Simulation summary

Task: estimate the r²SCAN result for Zr6O11 in Pmm2.
Answer: shear modulus 58 GPa and Young's modulus (Y) 156 GPa